Computed values

AuTl (Pnma) | HSE06 hybrid DFT | heat of formation 0.00 eV/atom